DFT results

intermetallic Ca2IrAl3 in #194 by r2SCAN → magnitude of the Ir quadrupole coupling constant 227 MHz, Ir NQR frequency ν_NQR (highest line) 113 MHz
Zn4B6O12S in I-43m, holes by HSE06 with spin–orbit coupling → max. power factor/τ (T = 300 K) 23 ×10¹⁰ W/(m K² s), max. power factor/τ (T = 600 K) 31 ×10¹⁰ W/(m K² s), max. power factor/τ (T = 900 K) 32 ×10¹⁰ W/(m K² s)
Sr2NdTaO6 (strontium neodymium tantalum oxide) in #14, Ta-site W (WTa), in the growth environment that most promotes this defect by r2SCAN with HSE06 band edges (remark: further charges may be stable) → energy of formation for net charge +1 with the electron chemical potential at the VBM -3.18 eV, energy of formation for net charge 0 with the electron chemical potential at the VBM 0.96 eV, energy of formation for net charge -1 with the electron chemical potential at the VBM 5.55 eV, energy of formation for net charge -2 with the electron chemical potential at the VBM 10.60 eV, energy of formation for net charge -3 with the electron chemical potential at the VBM 16.79 eV
ILa6O12 in #148 by HSE06 → calculated band-gap energy 1.3 eV